orthorhombic B3 H12 K1 Sr1 in No. 33
functional: r2SCAN
index of refraction for a-polarized light: 1.572
refractive index for light polarized along the b axis: 1.575
refractive index nc (E ∥ c): 1.569

rhombohedral Fe1 O6 Sc1 Sr3 in No. 167, at a temperature of 600 K
functional: r²SCAN+U
κL: 3.2 W/(m K)
isotopically pure κph: 3.2 W/(m K)
lattice thermal conductivity at a grain size of 100 nm: 2.9 W/(m K)
phonon thermal diffusivity: 1.1 mm²/s
volumetric heat capacity at constant volume: 2.88 MJ/(m³ K)
heat-capacity-weighted anharmonic linewidth (% of frequency): 5.8

tetragonal Ir1 Na4 O4 in No. 87
functional: r2SCAN
average self-force constant of Na: 64 N/m
average self-force constant of Ir: 518 N/m
average self-force constant of O: 188 N/m

orthorhombic Ga1 In1 S3 in No. 36, at a temperature of 300 K
functional: r²SCAN+rVV10
median speed of the phonons responsible for heat conduction along the hardest heat-flow direction: 1.6 km/s
median phonon lifetime (heat-carrying modes, minimum-κ direction): 89 ps